DFT results

- amorphous Al₂O₃ capped with amorphous HfO₂, Hf atom (bonded to 1 H at 1.98 Å and 6 O at 2.03 to 2.30 Å; bonded to the added H; 5.7 Å into the amorphous HfO2 from the other interface) at interstitial H (charge -1; 4.2 Å into the amorphous HfO2 from the interface) in a stack: HSE06 ΔSCF (remark: atoms' shifts narrowly missed their lab check; one small model of the interface; includes a wider rearrangement of the stack; the frozen core made Hf's shifts 21% too large in test molecules) core-level Hf 4f binding-energy shift (relative to the same atom without the defect) -0.24 eV
- amorphous In₂O₃ capped with amorphous HfO₂, Hf atom (bonded to 6 O at 2.11 to 2.23 Å and 1 F at 2.11 Å; bonded to the added F; 5.2 Å into the amorphous HfO2 from the interface) at an O vacancy with added F (charge +1; 5.5 Å into the amorphous HfO2 from the interface) in a stack: PBEsol ΔSCF on HSE06 geometries (remark: atoms' shifts narrowly missed their lab check; one small model of the interface; the frozen core made Hf's shifts 21% too large in test molecules) core-level Hf 4f binding-energy shift (relative to the same atom without the defect) 0.53 eV, initial-state part of the Hf 4f shift (relative to the same atom without the defect) 0.53 eV, final-state (screening) part of the Hf 4f shift (relative to the same atom without the defect) 0.00 eV
- non-crystalline HfO₂ on top of a single WS₂ monolayer, Hf atom (bonded to 6 O at 2.02 to 2.46 Å; 2.1 Å from the defect's centre; 2.0 Å into the amorphous HfO2 from the interface) at an O dangling bond (backed by one Hf) (charge -1; 2.0 Å into the amorphous HfO2 from the interface) in a stack: r2SCAN ΔSCF on HSE06+D3(BJ) geometries (remark: atoms' shifts narrowly missed their lab check; one small model of the interface; the frozen core made Hf's shifts 21% too large in test molecules) core-level Hf 4f binding-energy shift (relative to the same atom without the defect) -0.19 eV
- monoclinic hafnia (P2₁/c), pair made of F substituting for O and Lu substituting for Hf, charge 0, on the O site with 3 Hf at 2.04 to 2.14 Å, atom: Hf with 6 O at 2.03 to 2.22 Å and 1 F at 2.11 Å, 2.1 Å from the defect: PBEsol ΔSCF on r2SCAN geometries (remark: such values missed their lab check, which had only other elements; the frozen core may make Hf's shifts 10 to 20% too large) core-level Hf 4f binding-energy shift (relative to the perfect crystal) 0.27 eV
- m-phase HfO₂(001) on an amorphous SiO₂ layer, Hf atom (bonded to 6 O at 1.95 to 2.32 Å; 3.4 Å from the defect's centre; 1.4 Å into the monoclinic HfO2 from the interface) at an O vacancy with added 2 H (charge +4; 0.1 Å into the amorphous SiO2 from the interface) in a stack: PBEsol ΔSCF on HSE06 geometries (remark: atoms' shifts narrowly missed their lab check; one small model of the interface; the passivant doesn't stay bonded at the defect; a final state kept from drawing electrons into an empty level; the frozen core made Hf's shifts 21% too large in test molecules) core-level Hf 4f binding-energy shift (relative to the mean line inside the monoclinic HfO2 without the defect) 1.77 eV, initial-state part of the Hf 4f shift (relative to the mean line inside the monoclinic HfO2 without the defect) 1.72 eV, final-state (screening) part of the Hf 4f shift (relative to the mean line inside the monoclinic HfO2 without the defect) 0.05 eV
- HZO (Pc), pair made of N substituting for O and Ti substituting for Hf, polar orthorhombic phase, Hf and Zr in alternate (001) planes, charge -1, on the O site with 2 Hf at 2.12 to 2.24 Å and 2 Zr at 2.15 to 2.26 Å, atom: Hf with 6 O at 2.08 to 2.27 Å and 1 N at 2.23 Å, 2.2 Å from the defect: PBEsol ΔSCF on r2SCAN geometries (remark: such values missed their lab check, which had only other elements; the frozen core may make Hf's shifts 10 to 20% too large) core-level Hf 4f binding-energy shift (relative to the perfect crystal) -0.41 eV
- HfO₂/Si(001), Hf atom (bonded to 7 O at 2.06 to 2.23 Å; bonded to the added O; 2.3 Å into the amorphous HfO2 from the interface) at a Si dangling bond (backed by three Si) with added O (charge -1; 0.1 Å into the amorphous HfO2 from the interface) in a stack: HSE06 ΔSCF (remark: atoms' shifts narrowly missed their lab check; one small model of the interface; the frozen core made Hf's shifts 21% too large in test molecules) core-level Hf 4f binding-energy shift (relative to the same atom without the defect) -0.29 eV
- amorphous In₃GaZn₂O₈ capped with amorphous HfO₂, Hf atom (bonded to 6 O at 2.02 to 2.47 Å and 1 H at 2.33 Å; bonded to the added H; 4.5 Å into the amorphous HfO2 from the interface) at interstitial H (charge +1; 5.6 Å into the amorphous HfO2 from the interface) in a stack: r2SCAN ΔSCF on HSE06 geometries (remark: atoms' shifts narrowly missed their lab check; one small model of the interface; the frozen core made Hf's shifts 21% too large in test molecules) core-level Hf 4f binding-energy shift (relative to the mean line inside the amorphous HfO2 without the defect) 0.59 eV
- (100)-oriented orthorhombic Hf₀.₅Zr₀.₅O₂ on amorphous SiO₂, Hf atom (bonded to 6 O at 2.10 to 2.20 Å; 2.1 Å from the defect's centre; 3.6 Å into the orthorhombic Hf0.5Zr0.5O2 from the interface) at an O vacancy (charge 0; 4.5 Å into the orthorhombic Hf0.5Zr0.5O2 from the interface) in a stack: r2SCAN ΔSCF on HSE06 geometries (remark: atoms' shifts narrowly missed their lab check; one small model of the interface; the alloy is an ordered stand-in; the frozen core made Hf's shifts 21% too large in test molecules) core-level Hf 4f binding-energy shift (relative to the same atom without the defect) -0.45 eV